Simulation summary

Q: What does r2SCAN give for Pd_Mo in a-Mo₂C (mean of the per-site values) (remark: not checked against measurements; a learned potential made the glass; some hops end in hardly any well; sites were chosen for an easy hop of the host's atom)?
A: The hopping barrier to a neighbouring vacant Mo site is 0.45 eV and the relative activation energy for vacancy hopping vs Mo (barrier difference less binding) is -0.94 eV.

Q: What does RPBE on r²SCAN geometries give for Nb on Mo's site in amorphous MoN (mean over sites) (remark: not checked against measurements; a learned potential made the glass; sites were chosen for an easy hop of the host's atom)?
A: The hopping barrier to a neighbouring vacant Mo site is 0.90 eV.